When TiSe$_{2}$Cl$_{2}$ (#2) (on the lattice of ZrSe2Cl2) is calculated with PBEsol+DMFT, the computed energy band gap is 0.63 eV.